| Compound | Space group | Case | Theory | Shortest Li–O separation, defect charge +1 [Å] |
|---|---|---|---|---|
| distorted-rutile NbO₂ | I4₁/a, No. 88 | Li interstitial | r2SCAN | 1.85 |